Q: What does DFT-PBEsol give for Cd5Ga3 (#47)?
A: The average volume per atom is 20.0 Å³ per atom.